Crystal; Space group; Theory; Calculated bandgap [eV]
SrLaAlGeO6; R3, #146; DD-r²SCANH with spin-orbit coupling; 6.49
Mn3ZnB4 (manganese zinc boride); Pmmm, #47; DFT (PBEsol); 0.00